r²SCAN+rVV10 gives orthorhombic RbBaInI4 (I212121) a calculated density of 4.81 g/cc, a signed distance to the hull of all other phases (positive above) of 26 meV atom⁻¹ and an E_coh of 3.16 eV atom⁻¹.
r²SCAN+rVV10 gives Zn2(BO3)(OH) (P21) a calculated density of 3.83 g/cc, a signed distance to the hull of all other phases (positive above) of 29 meV atom⁻¹ and an E_coh of 4.78 eV atom⁻¹.
DFT-r2SCAN predicts that rhombohedral RbBiF6 (R-3) has a calculated density of 5.07 g/cc, a signed distance to the hull of all other phases (positive above) of -88 meV atom⁻¹ and an E_coh of 3.44 eV atom⁻¹.
r²SCANh gives hexagonal SrHgSn (P63mc) a calculated density of 7.79 g/cc.